Calculated properties

According to r²SCAN+rVV10, a randomly substituted solid solution of HfSe0.333S2.667 in P2_1/m has a formation energy of -1.37 eV per atom.